Simulation summary

r2SCAN+rVV10 run on Cr₃Mn₂ [I4/mmm, tetragonal], (107) face finished: surface energy σ = 2.57 J m-2
DFT-r2SCAN run on copper chromium disulfide [R3m, rhombohedral], (101̄1) face (remark: may be polar) finished: surface energy σ = 0.73 J m-2
r2SCAN+U run on Ba₄FeNbO₈ [P2₁/c, monoclinic], (102) face finished: surface energy σ = 0.67 J m-2
DFT-r2SCAN run on CdZnS₂ [Pmn2₁, orthorhombic], (100) face finished: surface energy σ = 0.47 J m-2